Simulation summary

* MoTl2RbF6 (space group P2_1/c): HSE computed least direct gap 3.09 eV
* Cs3HSe (space group Pmmn): HSE computed least direct gap 3.40 eV, computed band gap with spin-orbit coupling 3.33 eV